Computed values

Ti2V5W5 [P3m1], neutral W-on-Ti antisite (14-fold site), 36-atom cell by rSCAN => average DOS within approximately ±0.4 eV of the Fermi level 1.072 states/eV per atom